## clinopyroxene MgGeO3, at a pressure of 1.5 GPa
PBEsol+D3(BJ) results
electron effective mass: 0.34 m_e